DFT results

* C₁₀H₆As₄O₄ (Fmmm), +2.4% biaxial strain in the (001) plane, other dimensions held: HSE06+D3(BJ) density of states within about 0.4 eV of the Fermi level 0.032 states/eV per atom
* La2CoGa8 (P4/mmm), on the lattice of Lu2CoGa8: DFT-PBEsol density of states within about 0.4 eV of the Fermi level 0.354 states/eV per atom
* C18H10F2N2O4 (P-1): HSE06+D3(BJ) density of states within about 0.4 eV of the Fermi level 0.078 states/eV per atom
* Nb₂Sn₂PtS₁₀ (P3̄m1), at 4 GPa: r2SCAN+D3(BJ) density of states within about 0.4 eV of the Fermi level 0.252 states/eV per atom
* Hf₆SiGe₅ (C2): DFT-PBEsol density of states within about 0.4 eV of the Fermi level 0.331 states/eV per atom
* AlMn₅Ti₆ (Immm): optB86b-vdW density of states within about 0.4 eV of the Fermi level 1.021 states/eV per atom
* Hf2CN (P4/nmm): revTPSS density of states within about 0.4 eV of the Fermi level 0.181 states/eV per atom
* Ag2BiAsSe4 (Imma), at 3 GPa: DFT-r2SCAN density of states within about 0.4 eV of the Fermi level 0.117 states/eV per atom
* MnFe₂ (C2/m), -1.5% uniaxial strain along [010]: HSE03 density of states within about 0.4 eV of the Fermi level 0.441 states/eV per atom, largest spin moment on one atom 3.379 μB
* Pt₃PdSi₄ (Cc): HISS density of states within about 0.4 eV of the Fermi level 0.192 states/eV per atom
* PtFe₃Hf₄ (Pmmm), no spin: rMS-RPBEl density of states within about 0.4 eV of the Fermi level 0.859 states/eV per atom
* PtVNb₂ (P4₂/mmc), spins alternating (001) planes: DFT-HSE06 density of states within about 0.4 eV of the Fermi level 0.540 states/eV per atom, largest spin moment on one atom 1.968 μB, energy relative to the ferromagnetic start -269.3 meV per V atom
* GaHf₄O₈ (F4̄3m), -1% biaxial strain in the (001) plane: HSE03 density of states within about 0.4 eV of the Fermi level 0.210 states/eV per atom, energy relative to the unstrained cell 1.218 meV/atom, mean in-plane stress, positive in tension -1.117 GPa
* Al₃B₅N₅P₃ (P3m1): r2SCAN+D3(BJ) density of states within about 0.4 eV of the Fermi level 0.280 states/eV per atom
* Hf6NO (R-3): OFR2 density of states within about 0.4 eV of the Fermi level 0.523 states/eV per atom
* PtV₂Nb₂ (Cm): DFT-r2SCAN density of states within about 0.4 eV of the Fermi level 1.086 states/eV per atom, energy relative to the P2/m order -18.56 meV/atom
* Bi₂FeCoO₈ (Cmmm): DFT-PBEsol density of states within about 0.4 eV of the Fermi level 0.480 states/eV per atom, spin polarisation near the Fermi level -46.58 %, largest spin moment on one atom 1.970 μB
* TaNb10 (C2/m), at 15 GPa: AM05 density of states within about 0.4 eV of the Fermi level 1.304 states/eV per atom
* ZrHf₅Sc₂N₈ (I4/mmm), -3% biaxial strain in the (110) plane: rSCAN density of states within about 0.4 eV of the Fermi level 0.263 states/eV per atom
* Sn₃Y (I4/mmm): HISS density of states within about 0.4 eV of the Fermi level 0.369 states/eV per atom
* NbHf₃N₄ (C2/c): DFT-PBEsol density of states within about 0.4 eV of the Fermi level 0.310 states/eV per atom, energy relative to the Pmmm order -8.174 meV/atom
* Cu₈CaBaP₄ (C2/m), -0.75% biaxial strain in the (100) plane: DFT-PBEsol density of states within about 0.4 eV of the Fermi level 0.352 states/eV per atom, energy relative to the unstrained cell 0.976 meV/atom, mean in-plane stress, positive in tension -1.180 GPa
* GaIn₅Te₈ (I4̄), at 2 GPa: DFT-r2SCAN density of states within about 0.4 eV of the Fermi level 0.246 states/eV per atom
* Pb₂Sr₃Ba₃SbGe₃ (C2): r2SCAN+SOC density of states within about 0.4 eV of the Fermi level 0.492 states/eV per atom
* PuO (R3̄m), +2.4% uniaxial strain along [1-100], other dimensions held: DFT-HSE06 (remark: doubtful: the cells may be in different spin or electronic states, so their differences needn't come from the stated change) density of states within about 0.4 eV of the Fermi level 0.263 states/eV per atom, largest spin moment on one atom 4.511 μB
* Ti₅C₆ (Cmmm), on the lattice of Ti5B6: DFT-r2SCAN density of states within about 0.4 eV of the Fermi level 0.370 states/eV per atom
* Sn₃TiS₂Se₄Te₂ (P3m1): DFT (LDA) density of states within about 0.4 eV of the Fermi level 0.504 states/eV per atom
* Ni₈IrTa₂ (C2/m), +1.5% biaxial strain in the (001) plane: BLYP density of states within about 0.4 eV of the Fermi level 1.009 states/eV per atom
* V₁₀Si₆C (P3̄1m): DFT-r2SCAN density of states within about 0.4 eV of the Fermi level 0.661 states/eV per atom
* Sn₃TaS₄Te₄ (Pm): rev-vdW-DF2 density of states within about 0.4 eV of the Fermi level 0.339 states/eV per atom
* CoPd7Pt (Imm2), spins ferromagnetic: MS-PBEl density of states within about 0.4 eV of the Fermi level 1.263 states/eV per atom, spin polarisation near the Fermi level -44.45 %, largest spin moment on one atom 2.355 μB
* Ba4Co4SiGe3 (I4mm): DFT-r2SCAN density of states within about 0.4 eV of the Fermi level 0.686 states/eV per atom